First-principles data

Calculations on the silver chromium fluoride Ag2CrF6 (C2/m, no. 12) with r2SCAN+U (remark: the magnetic order is undecided) yield a net magnetic moment of 0.2 μB/atom.

Calculations on AsBrCl4 (P-43m) with rev-vdW-DF2 yield a net magnetic moment of 0.0 μB/atom.

With r²SCAN, we obtain for the scandium iron aluminum germanide Sc3Fe4AlGe (I212121, no. 24) (remark: the magnetic order is undecided) a net magnetic moment of 0.0 μB/atom.

With r2SCAN+rVV10, we obtain for CCl2Cr2 (P-3m1, no. 164) a net magnetic moment of 0.0 μB/atom.

Calculations on the cesium potassium zinc arsenide Cs2K3Zn5As5 (P-6m2, no. 187) with r2SCAN+rVV10 yield a net magnetic moment of 0.0 μB/atom.

With r²SCAN, we obtain for the barium calcium thorium oxide BaCaThO4 (Cmc21, no. 36) a net magnetic moment of 0.0 μB/atom.

Calculations on the sodium iron oxide NaFe3O5 (C2/m, no. 12) with r²SCAN yield a net magnetic moment of 0.0 μB/atom.

With r2SCAN+D4, we obtain for Br3C2NS2 (Cm, no. 8) a net magnetic moment of 0.0 μB/atom.